Computed values

* F adatom on Si-terminated C54-TiSi2(111) with 8.8 preadsorbed Si atoms per nm², in-plane cell area 1.36 nm²: optB88-vdW//rev-vdW-DF2 (remark: the same calculation in rev-vdW-DF2 missed its lab check on clean surfaces) energy of adsorption (negative = exothermic) -5.01 eV, ΔE_ads relative to the clean surface (positive = weaker adsorption) 0.00 eV
* GeH4 on the clean bixbyite In2O3(111) surface, intact molecule, surface coverage 0.56 nm^-2: ωB97M-V//r2SCAN+rVV10 (remark: not checked against measurements; at best metastable, as a reacted form is lower in r2SCAN+rVV10) adsorption energy, defined as E(adsorbate/surface) − E(surface) − E(free adsorbate) -0.46 eV
* acetic acid molecule adsorbed on the bare (110) surface of GaAs, intact molecule, surface coverage 0.74 nm^-2: rev-vdW-DF2//r2SCAN+rVV10 (remark: the same calculation in r2SCAN+rVV10 missed its lab check) adsorption energy, defined as E(adsorbate/surface) − E(surface) − E(free adsorbate) -0.86 eV
* MoCl5 adsorbed on the hydroxylated (110) surface of rutile SnO2 carrying 4.7 terminal and 4.7 bridging OH per nm², intact molecule, surface coverage 0.78 nm^-2: RPBE-D3//r2SCAN+rVV10 (remark: not checked against measurements; depends on the slab's thickness) adsorption energy, defined as E(adsorbate/surface) − E(surface) − E(free adsorbate) -0.95 eV